We ran HSE06+D3 on RuO₄Se (C2/m, no. 12) and found that its calculated Eg^dir is 2.27 eV and its mass per unit volume is 5.70 g/cm3.
We ran DD-r2SCANH on β-lithium beryllium silicate and found that its calculated E_gap is 10.4 eV.
When BiPb₂CsF₈ (P3̄m1, no. 164) is calculated with HSE, the calculated E_gap is 5.2 eV.
We ran r2SCAN+D3 on TiNF (Pmmn) and found that its area-normalized exfoliation energy is 28.7 meV Å⁻².